DFT results

Calculations on FeCuNa2O4 [P2/m, #10] (gap: own, wavelength: 365, period: 100, width: 30, height: 150) with Meep, on r²SCAN+U yield a wire-grid extinction ratio (ER) at λ = 365 nm of 7.4 dB and a wire-grid transmission for the passed polarisation at 365 nm of 66 %.
With an index that was given by hand, we obtain for TiGaSi [Cmcm] (gap: HSE06, wavelength: 365, period: 100, width: 30, height: 150) (remark: with an index that was given by hand) a wire-grid extinction ratio (ER) at λ = 365 nm of 35.2 dB, a wire-grid transmission for the passed polarisation at 365 nm of 68 %, a film n at 365 nm of 2.64 and an extinction coefficient κ of the film at a wavelength of 365 nm of 3.46.
Calculations on AlNi3O6 [P21/m, #11] (gap: own, wavelength: 365, period: 100, width: 30, height: 150) with Meep, on r²SCAN yield a wire-grid extinction ratio (ER) at λ = 365 nm of 16.7 dB and a wire-grid transmission for the passed polarisation at 365 nm of 67 %.
Calculations on vanadium diselenide (VSe2) [P-6m2, #187] with Meep, on r²SCAN+rVV10 with the gap of HSE06 yield a wire-grid extinction ratio (ER) at λ = 365 nm of 28.2 dB and a wire-grid transmission for the passed polarisation at 365 nm of 64 %.
With Meep, on r²SCAN+rVV10, we obtain for 4Hb-tantalum disulfide [P63/mmc, #194] a wire-grid extinction ratio (ER) at λ = 365 nm of 14.4 dB and a wire-grid transmission for the passed polarisation at 365 nm of 74 %.
With Meep, on r²SCAN, we obtain for Al2MnSi [P63/mmc, #194] a wire-grid extinction ratio (ER) at λ = 365 nm of 48.4 dB and a wire-grid transmission for the passed polarisation at 365 nm of 54 %.
Calculations on Ni4Fe3Zr2 [C2/m, #12] with Meep, on r²SCAN yield a wire-grid extinction ratio (ER) at λ = 365 nm of 33.7 dB and a wire-grid transmission for the passed polarisation at 365 nm of 67 %.
Calculations on Sn2CuAs3 [Cc, #9] with Meep, on r²SCAN yield a wire-grid extinction ratio (ER) at λ = 365 nm of 32.1 dB and a wire-grid transmission for the passed polarisation at 365 nm of 64 %.
Calculations on Mo2VO6 [Pmn21, #31] (gap: HSE06, wavelength: 365, period: 100, width: 30, height: 150) with Meep, on r²SCAN+U yield a wire-grid extinction ratio (ER) at λ = 365 nm of 6.3 dB and a wire-grid transmission for the passed polarisation at 365 nm of 83 %.
Calculations on KLi4Pb8 [I4/mmm] with Meep, on r²SCAN yield a wire-grid extinction ratio (ER) at λ = 365 nm of 27.1 dB and a wire-grid transmission for the passed polarisation at 365 nm of 71 %.
Calculations on Bi4Ba3KO12 [Pmm2, #25] with Meep, on r²SCAN yield a wire-grid extinction ratio (ER) at λ = 365 nm of 4.8 dB and a wire-grid transmission for the passed polarisation at 365 nm of 77 %.
With Meep, on r²SCAN, we obtain for Th2SbN2 [I4/mmm] a wire-grid extinction ratio (ER) at λ = 365 nm of 22.0 dB and a wire-grid transmission for the passed polarisation at 365 nm of 69 %.
Calculations on Cu4Ba3As4 [Immm, #71] with Meep, on r²SCAN yield a wire-grid extinction ratio (ER) at λ = 365 nm of 29.6 dB and a wire-grid transmission for the passed polarisation at 365 nm of 65 %.
Calculations on CrGaSe3 [Pnma, #62] with Meep, on r²SCAN with the gap of HSE06 yield a wire-grid extinction ratio (ER) at λ = 365 nm of 16.4 dB and a wire-grid transmission for the passed polarisation at 365 nm of 73 %.
With Meep, on r²SCAN, we obtain for MgBaSi [P4/nmm, #129] a wire-grid extinction ratio (ER) at λ = 365 nm of 34.0 dB and a wire-grid transmission for the passed polarisation at 365 nm of 66 %.
Calculations on Fe2V4Zr3 [P-1, #2] with Meep, on r²SCAN yield a wire-grid extinction ratio (ER) at λ = 365 nm of 35.0 dB and a wire-grid transmission for the passed polarisation at 365 nm of 67 %.